Calculated properties

## LaTh$_{3}$N$_{4}$ (Cmmm), (201) surface
r2SCAN results
surface energy per unit area: 1.04 J/m2